[transition-state theory on r²SCAN+rVV10] a single Ru adatom on Cu(110) (remark: this method missed its lab check on barriers; the adatom is metastable, as it's lower once it enters or rearranges the surface): hopping rate per path in the easiest direction at 25 °C = 11000 s⁻¹, hopping rate per path in the easiest direction at 100 °C = 540000 s⁻¹, hopping rate per path in the easiest direction at 250 °C = 4.4e+07 s⁻¹, hopping rate per path in the easiest direction at 400 °C = 5.1e+08 s⁻¹
[transition-state theory on r²SCAN+rVV10] single F atom adsorbed on Ru(0001) (remark: this method missed its lab check on barriers; the program warned about an electronic state): hopping rate per path in the easiest direction at 25 °C = 8.9e+10 s⁻¹